Calculated properties

GaAs(110) surface without adsorbates, reaction Zn(C2H5)2(g) → ZnC2H5* + C2H5* (dissociative adsorption; ZnC2H5 goes to the As atom and C2H5 to the Ga atom) at two top atoms that face each other across a trough (bare Ga and bare As), A = 1.35 nm² per surface cell | r²SCAN+rVV10 | transition-state interatomic distance of the Zn–As bond made in the reaction: 2.76 Å | transition-state interatomic distance of the C–Ga bond made in the reaction: 2.24 Å | R(Zn-C) in the transition-state geometry, bond broken: 2.09 Å | lower bound on the size of the imaginary frequency along the reaction coordinate at the TS: 275 cm-1